DFT results

| compound | symmetry | theory | S–O nearest-neighbor distance [Å] | Mn–O nearest-neighbor distance [Å] | Sr–O nearest-neighbor distance [Å] |
|---|---|---|---|---|---|
| rhombohedral SrMn(SO4)2 | R-3 | r²SCAN+U | 1.48 | 2.19 | 2.82 |